First-principles data

Q: What does PBEsol ΔSCF on r2SCAN+rVV10 geometries give for a surface Hf atom (bonded to 8 O; 2.2 Å below the adsorbate-free surface's top heavy atom) beside reacted XeF2 (split into Xe (with no bond to the surface) and 2 × F (on Hf)) on hydroxylated monoclinic HfO2(-111), with 2.3 terminal OH, 2.3 bridging OH and 2.3 H2O per nm² (coverage 0.76 per nm²) (remark: its lab check passed, but had no case like this; other products may be lower; less sure for a transition metal in a compound)?
A: The core-level Hf 4f7/2 binding-energy shift (relative to the substrate's own line) is 0.09 eV.